Computed values

Q: What does HSE06+D3 give for In<sub>2</sub>TeS<sub>4</sub> in C2/m, no. 12 (-1.5% biaxial strain in the (001) plane)?
A: The longest S–neighbour distance in the first coordination sphere is 2.559 angstrom.

Task: estimate the r²SCAN result for TaCu<sub>3</sub>S<sub>2</sub>Te<sub>2</sub> in Cmm2, no. 35 (+1.5% uniaxial strain along [010]).
Answer: longest S–neighbour distance in the first coordination sphere 2.367 angstrom and mean transverse normal strain -0.254 %

Q: What does r²SCAN give for GaPOS<sub>3</sub> in P1, no. 1 (-1.2% uniaxial strain along [001])?
A: The longest S–neighbour distance in the first coordination sphere is 2.285 angstrom and the mean transverse normal strain is 0.215 %.

Task: estimate the r²SCAN result for Mg<sub>2</sub>OS in Pmmn, no. 59 (at 2 GPa).
Answer: longest S–neighbour distance in the first coordination sphere 2.778 angstrom and relative change in volume ΔV/V<sub>0</sub> -1.897 %

Q: What does HSE06 give for herzenbergite (stannous sulfide) (-0.75% uniaxial strain along [010])?
A: The longest S–neighbour distance in the first coordination sphere is 2.638 angstrom and the mean transverse normal strain is 0.382 %.

Task: estimate the r²SCAN result for TiAgCuFr<sub>2</sub>S<sub>4</sub> in C222, no. 21 (-1% uniaxial strain along [010]).
Answer: longest S–neighbour distance in the first coordination sphere 2.586 angstrom

Task: estimate the r2SCAN+D3(BJ) result for MoWSnS<sub>6</sub> in Cm, no. 8 (-1% uniaxial strain along [010]).
Answer: longest S–neighbour distance in the first coordination sphere 2.622 angstrom and mean transverse normal strain 0.195 %

Q: What does HSE06 give for bismuth oxysulphide in Pnnm, no. 58?
A: The longest S–neighbour distance in the first coordination sphere is 3.914 angstrom.

Task: estimate the r²SCAN result for YSF in Pnma (-1% biaxial strain in the (001) plane).
Answer: longest S–neighbour distance in the first coordination sphere 3.049 angstrom and lattice strain perpendicular to the (001) planes 0.411 %

Q: What does r²SCAN give for ordered HgSe<sub>0.75</sub>S<sub>0.25</sub> in Amm2, no. 38 (-3% uniaxial strain along [010])?
A: The longest S–neighbour distance in the first coordination sphere is 2.638 angstrom and the mean transverse normal strain is 1.023 %.

Q: What does HSE06+D3 give for SbNS<sub>2</sub>Cl<sub>6</sub> in Immm, no. 71 (at 1.5 GPa)?
A: The longest S–neighbour distance in the first coordination sphere is 1.473 angstrom and the relative change in volume ΔV/V<sub>0</sub> is -10.62 %.

Task: estimate the r²SCAN result for ZnGa2STe2Se in P1.
Answer: longest S–neighbour distance in the first coordination sphere 2.384 angstrom